DFT results

[r2SCAN] Ag3SbS4 (Pmn21, #31): bulk modulus = 51 GPa
[r2SCAN+U] CdNiO3 (R-3, #148): bulk modulus = 175 GPa
[r2SCAN+rVV10] LaBiO4 (C2/c, #15): bulk modulus = 131 GPa
[r2SCAN] Sc6ZrN7 (I4/mmm, #139): bulk modulus = 221 GPa